Simulation summary

At the RPBE level, a defect pair of the O interstitial and a substitutional Sb dopant in diamond-cubic germanium (defect charge +1, point-group symmetry C1, measured lattice constants) shows an O–Ge separation averaged over 2 neighbours of the defect's oxygen atom (64-site supercell, single-k-point sampling) of 1.803 Å.